Computed values

Q: What does HSE06 give for Mg2CdZnSe4 (R3m)?
A: The calculated smallest direct gap is 2.289 eV.

Q: What does RS-DDH give for rhombohedral Br6Pb2Sn (No. 166) (pressurized to 4 GPa)?
A: The calculated smallest direct gap is 2.930 eV.

Q: What does LDA give for trigonal O6Si2Zr (No. 162)?
A: The calculated smallest direct gap is 3.664 eV.

Q: What does WC give for rhombohedral Cl6HfHg (No. 148) (+4.5% strain applied along the [0001] axis)?
A: The calculated smallest direct gap is 2.012 eV.

Q: What does AM05 give for AlSb (F-43m) (+1.5% shear strain between [110] and [001])?
A: The calculated smallest direct gap is 1.401 eV.
In experiments on unstrained AlSb (zincblende, F-43m), the smallest direct gap is 2.22 eV (298 K, electroreflectance).

Q: What does LDA give for chalcopyrite CdGeP2 (I-42d)?
A: The calculated smallest direct gap is 0.863 eV.
In experiments on it, the band gap is 1.8 eV (0 K).

Task: estimate the r2SCANh result for rhombohedral ordered In0.4Sc0.4Al0.2N (No. 160).
Answer: calculated smallest direct gap 2.708 eV

Task: estimate the SG4 result for trigonal BiCsHSc (No. 156).
Answer: calculated smallest direct gap 1.741 eV

Q: What does HSE12s give for cubic Ca4Ga6O13 (No. 217) (at the lattice parameters of Ca4Al6O13)?
A: The calculated smallest direct gap is 5.517 eV.

Task: estimate the PBEsol result for tetragonal ordered Mg0.5Zn0.5SnAs2 (No. 82) (remark: doubtful: the gap is so narrow that the bands may be crossed or inverted).
Answer: calculated smallest direct gap 0.144 eV

Task: estimate the PBEsol result for rhombohedral CdO6PbSb2 (No. 146).
Answer: calculated smallest direct gap 1.549 eV

Task: estimate the evGW0@r2SCAN result for trigonal AgAlSe2 (No. 156) (+0.75% strain applied along the [1-100] axis).
Answer: calculated smallest direct gap 2.212 eV
Experimentally, unstrained AgAlSe2 (chalcopyrite, I-42d) has a band gap of 2.55 eV.

Task: estimate the PBEsol+D3(BJ) result for monoclinic S4Se2Sn3 (No. 12) (-3% strain applied along the [010] axis).
Answer: calculated smallest direct gap 0.963 eV

Q: What does HSE06 give for tetragonal HgNaO4Sb (No. 82) (remark: doubtful: it relaxed to a cell whose proportions differ from the given one's by over 8%)?
A: The calculated smallest direct gap is 2.811 eV, the hole effective mass (harmonic mean over directions) is 2.358 m_e, the C11 is 43.08 GPa, the C12 is 49.19 GPa, the C13 is 33.69 GPa and the C33 is 33.26 GPa.

Task: estimate the LDA result for tetragonal AlH5Na2 (No. 123).
Answer: calculated smallest direct gap 1.683 eV

Task: estimate the PBEsol result for orthorhombic ordered Ge0.2Si0.8 (No. 44).
Answer: calculated smallest direct gap 0.677 eV